{"compound": "Ga₃Al₃NAs₅", "space_group": "Pmm2, orthorhombic", "system": "(001) biaxial strain, ε = +0.8%", "method": "PBE", "mean electron mass [m_e]": 0.19}
{"compound": "InP", "system": "uniaxially strained by +0.75% along [110]", "method": "RPBE", "mean electron mass [m_e]": 0.05, "expt.": "unstrained InP (zincblende, F-43m): electron mass = 0.08 m_e (298 K)"}
{"compound": "Ba3B2P4", "space_group": "P212121", "method": "PBEsol", "remark": "doubtful", "mean electron mass [m_e]": 0.67}
{"compound": "SrMgOTe", "space_group": "Cmcm", "method": "revPBE+D3(BJ)", "mean electron mass [m_e]": 0.24}
{"compound": "In2GaAlP4", "space_group": "P-4m2", "system": "+1% biaxial strain in the (001) plane", "method": "LDA", "mean electron mass [m_e]": 0.11}
{"compound": "SnPI", "space_group": "Cm, monoclinic", "system": "shear strain of +3.38% between the [010] and [001] directions", "method": "LDA", "remark": "doubtful: the k-points may have missed a band edge, or a crossing of bands", "mean electron mass [m_e]": 0.24}
{"compound": "ScTaO4", "space_group": "P-4m2", "system": "at 10 GPa", "method": "LDA", "mean electron mass [m_e]": 0.60}
{"compound": "YSc₂In₂N₅", "space_group": "Cmcm, orthorhombic", "method": "PBEsol", "mean electron mass [m_e]": 0.25}
{"compound": "beta-SiBr₄", "system": "at 1.5 GPa", "method": "r²SCAN", "remark": "doubtful", "mean electron mass [m_e]": 0.65}
{"compound": "ZrGeO₄", "space_group": "P-4m2, tetragonal", "method": "PBEsol", "mean electron mass [m_e]": 0.26}
{"compound": "Cs₂Ge₂Cl₃I₃", "space_group": "P-4m2, tetragonal", "method": "PBEsol", "mean electron mass [m_e]": 0.10}
{"compound": "BaSrTi₂O₆", "space_group": "Fm-3m, cubic", "system": "uniaxially strained by +1% along [110]", "method": "r²SCAN", "mean electron mass [m_e]": 0.62}
{"compound": "YAlN2", "space_group": "P-4m2", "method": "MS2", "mean electron mass [m_e]": 0.28}
{"compound": "SnO", "space_group": "Pmn21", "system": "-1% biaxial strain in the (010) plane", "method": "r2SCAN+rVV10", "mean electron mass [m_e]": 0.34}
{"compound": "CaPbHf2O6", "space_group": "Amm2", "method": "LDA", "mean electron mass [m_e]": 0.74}
{"compound": "tetragonal PbTiO₃", "system": "uniaxially strained by +1.6% along [110]", "method": "PBEsol", "remark": "doubtful", "mean electron mass [m_e]": 0.79}
{"compound": "Mg₂Zn₂Se₃Te", "space_group": "P3m1, trigonal", "system": "at the lattice parameters of Mg₂Cd₂Se₃Te", "method": "PBE", "mean electron mass [m_e]": 0.11}
{"compound": "B₄SbAs₂P", "space_group": "P-42m, tetragonal", "method": "revPBE", "remark": "doubtful", "mean electron mass [m_e]": 0.31}
{"compound": "GeHf₅N₈", "space_group": "Pm, monoclinic", "method": "PBEsol", "remark": "doubtful", "mean electron mass [m_e]": 0.44}
{"compound": "rock-salt RbI", "method": "PBE", "mean electron mass [m_e]": 0.34, "expt.": "electron mass = 0.72 m_e (polaron mass, low temperature, cyclotron resonance)"}
{"compound": "CdZnS₂", "space_group": "P3m1, trigonal", "method": "PBEsol", "mean electron mass [m_e]": 0.14}
{"compound": "SiPBr", "space_group": "Ima2, orthorhombic", "method": "PBE+D3(BJ)", "mean electron mass [m_e]": 0.50}
{"compound": "Pb₂LaTaO₆", "space_group": "Pmm2, orthorhombic", "system": "at 1.5 GPa", "method": "PBE", "mean electron mass [m_e]": 0.41}
{"compound": "NaAsNBr", "space_group": "R3m, rhombohedral", "system": "at the lattice parameters of NaAsNCl", "method": "PBEsol", "mean electron mass [m_e]": 0.50}
{"compound": "cubic KCdF₃", "space_group": "Pm-3m, cubic", "method": "r²SCAN", "mean electron mass [m_e]": 0.47}
{"compound": "GaAlAsSb", "space_group": "R3m", "system": "at 1 GPa", "method": "PBE", "mean electron mass [m_e]": 0.06}
{"compound": "GeSi₅N₈", "space_group": "I-4, tetragonal", "system": "(100) biaxial strain, ε = +4.5%", "method": "PBEsol", "mean electron mass [m_e]": 0.58}
{"compound": "SnGeSi2O8", "space_group": "Cmmm", "system": "-0.8% biaxial strain in the (001) plane", "method": "optB88-vdW", "mean electron mass [m_e]": 0.29}
{"compound": "WSeS", "system": "isolated sheet, uniaxial Δa/a0 = +2.25%, with a the shortest lattice vector", "method": "LAK", "mean electron mass [m_e]": 0.31}
{"compound": "TiSi₂O₆", "space_group": "C2/c, monoclinic", "method": "PBE", "remark": "doubtful", "mean electron mass [m_e]": 6.65}
{"compound": "Ga₃SeS₂", "space_group": "C2/m, monoclinic", "system": "(010) biaxial strain, ε = +0.8%", "method": "LDA", "mean electron mass [m_e]": 0.15}
{"compound": "Ga₄Al₄P₇As", "space_group": "P3m1, trigonal", "system": "[0001] axis strained by +1%, remaining dimensions unchanged", "method": "PBEsol", "mean electron mass [m_e]": 0.31}